Calculated properties

| compound | symmetry | functional | remark | E_form [eV atom⁻¹] | lab value |
|---|---|---|---|---|---|
| Hf₄Mo₂CN₅ | P3̄m1 | PET-OMAD-S (machine-learned potential) | - | -1.19 | - |
| SnGeSi₂O₈ | C2 | PW91 | doubtful: it includes the strain energy of another functional's geometry | -2.09 | - |
| TiN | - | GGA-PBE | - | -1.81 | formation enthalpy -338 kJ/mol (rock-salt (B1), 293 K) |
| Sb₄Te₂Se | R3̄m | PET-MAD-S 1.6 (machine-learned potential) | doubtful: it relaxed to a cell whose proportions differ from the given one's by over 8% | -0.13 | - |
| LiPt₂Sn | Fm3̄m | LDA | - | -0.55 | - |
| WMoN₂ | Pmm2 | PET-OMat-S (machine-learned potential) | - | -0.31 | - |
| Zr₃GeO₈ | I4̄2m | r²SCAN | doubtful: it includes the strain energy of another functional's geometry | -3.32 | - |
| Tl₆TaNbO₈ | Amm2 | WC | doubtful: it includes the strain energy of another functional's geometry | -1.49 | - |